{"compound": "tetragonal BaAu3Ga", "space_group": "#107", "method": "vdW-DF3-opt2", "electronic density of states near the Fermi level (within about 0.2 eV) [states/eV per atom]": 0.460}